| formula | space group | functional | polycrystalline longitudinal sound velocity [km/s] | S-wave velocity VS of the polycrystalline aggregate [km/s] | Debye temperature θD calculated from elastic constants [K] |
|---|---|---|---|---|---|
| Ga4GeSb2Te | I-4 | r2SCAN, from the elastic constants | 4.26 | 2.51 | 272 |
| spinel CdIn2O4 | No. 227 | r2SCAN, from the elastic constants | 5.52 | 2.62 | 363 |
| ScGaO3 | No. 12 | r2SCAN, from the elastic constants | 7.45 | 3.92 | 568 |
| Na6MgCl8 Suzuki phase | - | r2SCAN, from the elastic constants | 4.54 | 2.66 | 307 |